First-principles data

Calculations on the reaction Ru(tmm)(CO)2* → Ru(CO)2* + tmm* on Ru(0001) precovered with 9.8 O per nm² (1.02 nm² cell, tmm: trimethylenemethane) with rev-vdW-DF2 (remark: the layer rearranges into a higher form than its reference, and a lower one may exist; the barrier may be too low, as DFT didn't follow the whole path; DFT didn't follow the whole path) yield a transition-state Ru–C bond length for the bond being broken of 2.81 angstrom, a ν‡ (magnitude of the imaginary frequency, fixed slab) of 55 cm⁻¹, a net Bader charge of the adsorbate at the transition state of -0.31 e and a change in forward activation energy on including zero-point energy of -0.05 eV.